{"compound": "RuCo5Al6", "space_group": "Cmmm", "system": "(010) surface, 6.0 Å film", "method": "HSE06", "density of states within about 0.2 eV of the Fermi energy [states/eV per atom]": 0.375}
{"compound": "tetragonal V2TiN", "space_group": "P4/nmm", "system": "(100) slab, 7.5 Å film", "method": "PBEsol", "density of states within about 0.2 eV of the Fermi energy [states/eV per atom]": 0.992}
{"compound": "tetragonal CoTa8", "space_group": "I4/mmm", "method": "r²SCAN", "density of states within about 0.2 eV of the Fermi energy [states/eV per atom]": 0.927}
{"compound": "trigonal In3CuCo", "space_group": "P3m1", "system": "(11-20) slab, 6.6 Å film", "method": "r²SCAN", "remark": "doubtful", "density of states within about 0.2 eV of the Fermi energy [states/eV per atom]": 0.590}
{"compound": "tetragonal WTa3HfC5", "space_group": "I4mm", "system": "(110) slab, 8.9 Å film", "method": "r2SCAN+SOC", "density of states within about 0.2 eV of the Fermi energy [states/eV per atom]": 0.318}
{"compound": "orthorhombic CuMo5Nb6", "space_group": "Immm", "system": "(001) slab, 13.5 Å film", "method": "BEEF-vdW", "density of states within about 0.2 eV of the Fermi energy [states/eV per atom]": 0.896}
{"compound": "La3Pd6Zn2Al", "system": "(10-10) film, about 10 Å thick (on the ordered crystal's own axes), with Y for the outermost La", "method": "r²SCAN", "remark": "doubtful: the cells may differ in a second way, such as a distortion that only some of them made, so their differences needn't come from the stated change", "density of states within about 0.2 eV of the Fermi energy [states/eV per atom]": 0.417}
{"compound": "rhombohedral NiMnSTe", "space_group": "R3m", "method": "TM", "density of states within about 0.2 eV of the Fermi energy [states/eV per atom]": 0.526, "average Fermi velocity [10⁵ m/s]": 3.768, "near-EF spin polarization [%]": 36.75, "largest local spin magnetic moment μ_spin [μB]": 3.850}
{"compound": "monoclinic GaInAuCa", "space_group": "C2/m", "method": "LDA", "density of states within about 0.2 eV of the Fermi energy [states/eV per atom]": 0.326}
{"compound": "rhombohedral Hf4C3", "space_group": "R-3m", "system": "(11-20) slab, 4.9 Å film", "method": "PBEsol", "density of states within about 0.2 eV of the Fermi energy [states/eV per atom]": 0.623}
{"compound": "Rh3Si", "space_group": "I4/mcm", "system": "(101) surface, 8.6 Å film", "method": "PBEsol", "density of states within about 0.2 eV of the Fermi energy [states/eV per atom]": 0.940}
{"compound": "SrTl3", "system": "(111) film, about 8 Å thick", "method": "HSE06", "remark": "doubtful: the k-mesh, or the interpolation on it, may be too coarse", "density of states within about 0.2 eV of the Fermi energy [states/eV per atom]": 0.605}
{"compound": "tetragonal Sn2La4O", "space_group": "I4/mmm", "system": "(100) slab, 7.2 Å film", "method": "HSE12s", "density of states within about 0.2 eV of the Fermi energy [states/eV per atom]": 1.060}
{"compound": "CoRh2Te4", "system": "(001) film, about 12 Å thick (on the ordered crystal's own axes)", "method": "HSE06", "density of states within about 0.2 eV of the Fermi energy [states/eV per atom]": 0.400, "near-EF spin polarization [%]": 12.95, "largest local spin magnetic moment μ_spin [μB]": 1.752}
{"compound": "trigonal PdPtTe3S", "space_group": "P3m1", "system": "atomically thin sheet, 1 layer", "method": "r2SCAN+D3(BJ)", "remark": "doubtful: the average over energy may be far from the value at the Fermi level itself, and can even change the other way", "density of states within about 0.2 eV of the Fermi energy [states/eV per atom]": 0.539}
{"compound": "LaNbMnGe2", "space_group": "I-4m2", "method": "HSE12", "density of states within about 0.2 eV of the Fermi energy [states/eV per atom]": 0.200, "near-EF spin polarization [%]": -42.54, "largest local spin magnetic moment μ_spin [μB]": 4.146}